| Compound | Case | Method | Electron affinity χ [eV] |
|---|---|---|---|
| HfSe2 | sheet, +1% biaxial strain in its plane | DFT-PBE | 5.6 |